Calculated properties

Calculations on the (100) surface of SrPdRuGe2 [I-4m2] (6.3 Å film) with r2SCAN+SOC (remark: doubtful: it includes the strain energy of another functional's geometry) yield a surface energy γ of 1.36 J m⁻². With r2SCAN+SOC, we obtain for the SrCaAg3(001) surface [Cmcm] (9.3 Å film) (remark: doubtful: it includes the strain energy of another functional's geometry) a surface energy γ of 0.75 J m⁻².